Calculated properties

1. orthorhombic Sc₃Ag₄Si₄ (space group Immm): DFT-r2SCAN nearest-neighbour Si–Si distance 2.41 Å, minimum Ag–Si interatomic distance 2.47 Å, minimum Sc–Si interatomic distance 2.90 Å
2. Ag2Sc2ZrS6 (space group P-31m): DFT-r2SCAN minimum Zr–S interatomic distance 2.57 Å, minimum Sc–S interatomic distance 2.59 Å, minimum Ag–S interatomic distance 2.76 Å
3. monoclinic RbAuS₃ (space group C2/c): r2SCAN+rVV10 nearest-neighbour S–S distance 2.10 Å, minimum Au–S interatomic distance 2.29 Å, minimum Rb–S interatomic distance 3.27 Å
4. ZrPd2Au (space group I4/mmm): DFT-r2SCAN minimum Pd–Au interatomic distance 2.87 Å, minimum Zr–Pd interatomic distance 2.87 Å
5. monoclinic Cs₂Ag₂UTe₄ (space group C2/m): r2SCAN+rVV10 minimum Ag–Te interatomic distance 2.82 Å, minimum U–Te interatomic distance 3.08 Å, minimum Cs–Te interatomic distance 3.67 Å
6. trigonal Cu₂ScAlO₄ (space group P3̄m1): DFT-r2SCAN minimum Cu–O interatomic distance 1.83 Å, minimum Al–O interatomic distance 1.97 Å, minimum Sc–O interatomic distance 2.06 Å
7. hexagonal SrIr₃Al₂ (space group P6/mmm): DFT-r2SCAN minimum Ir–Al interatomic distance 2.51 Å, minimum Sr–Al interatomic distance 3.26 Å
8. monoclinic Zn₂InGaO₅ (space group Cm): DFT-r2SCAN minimum Ga–O interatomic distance 1.79 Å, minimum Zn–O interatomic distance 1.90 Å, minimum In–O interatomic distance 2.13 Å
9. tetragonal TeSe (space group I4/m): r2SCAN+rVV10 minimum Te–Se interatomic distance 2.67 Å
10. Fe3Pd6Au (space group P21/m): DFT-r2SCAN minimum Fe–Pd interatomic distance 2.54 Å, nearest-neighbour Pd–Pd distance 2.68 Å, minimum Pd–Au interatomic distance 2.72 Å
11. K3NdTb2Te6 (space group C2/m): r2SCAN+rVV10 minimum Tb–Te interatomic distance 3.11 Å, minimum Nd–Te interatomic distance 3.17 Å, minimum K–Te interatomic distance 3.45 Å
12. orthorhombic Tm₃Cu₄Sn₄ (space group Immm): DFT-r2SCAN minimum Cu–Sn interatomic distance 2.59 Å, minimum Tm–Sn interatomic distance 3.00 Å